DFT results

Calculations on SrAl2O4 [P21] with DFT-r2SCAN yield a position of the hole polaron level relative to the valence band edge of 2.50 eV and a stabilisation energy of the self-trapped hole relative to the delocalised hole of 1.03 eV. Calculations on triclinic AlZn₁₂MgLiGeF₃₂ [P1, no. 1] with r2SCAN+rVV10 yield a position of the hole polaron level relative to the valence band edge of 3.43 eV and a stabilisation energy of the self-trapped hole relative to the delocalised hole of 1.80 eV. With DFT-r2SCAN, we obtain for monoclinic GaAg₂LiF₆ [P2₁/c, no. 14] a position of the hole polaron level relative to the valence band edge of 3.50 eV, a stabilisation energy of the self-trapped hole relative to the delocalised hole of 1.76 eV and a hole polaron hopping barrier of 0.61 eV. With DFT-r2SCAN, we obtain for tetragonal CaGeO₃ (calcium metagermanate) [I4₁/a, no. 88] a position of the hole polaron level relative to the valence band edge of 2.18 eV and a stabilisation energy of the self-trapped hole relative to the delocalised hole of 0.91 eV. With DFT-r2SCAN, we obtain for monoclinic zirconium molybdate [C2/c, no. 15] a position of the hole polaron level relative to the valence band edge of 1.63 eV and a stabilisation energy of the self-trapped hole relative to the delocalised hole of 0.53 eV. With r2SCAN+rVV10, we obtain for monoclinic Cs₈S₄H₇Se₃F [Pm, no. 6] a position of the hole polaron level relative to the valence band edge of 2.14 eV and a stabilisation energy of the self-trapped hole relative to the delocalised hole of 0.87 eV. With DFT-r2SCAN, we obtain for monoclinic MgMo₂O₇ (magnesium dimolybdate) [P2₁/c, no. 14] a position of the hole polaron level relative to the valence band edge of 2.14 eV and a stabilisation energy of the self-trapped hole relative to the delocalised hole of 0.77 eV. With DFT-r2SCAN, we obtain for orthorhombic Rb₂NO₂Br [Pmc2₁, no. 26] a position of the hole polaron level relative to the valence band edge of 3.26 eV and a stabilisation energy of the self-trapped hole relative to the delocalised hole of 1.51 eV. With DFT-r2SCAN, we obtain for SrCa(O2)2 [C2] a position of the hole polaron level relative to the valence band edge of 2.34 eV and a stabilisation energy of the self-trapped hole relative to the delocalised hole of 0.98 eV. Calculations on tetragonal Al₂MgGeN₄ [I4̄2m, no. 121] with DFT-r2SCAN yield a position of the hole polaron level relative to the valence band edge of 0.94 eV and a stabilisation energy of the self-trapped hole relative to the delocalised hole of 0.30 eV.